Calculated properties

ZnSe, potassium substituting for zinc
functional: r²SCAN
closest potassium–selenium distance, charge state +1: 3.09 angstrom
K dopant offset from the lattice site at q = +1: 1.21 angstrom
closest potassium–selenium distance, charge state 0: 2.82 angstrom
K dopant offset from the lattice site at q = 0: 1.05 angstrom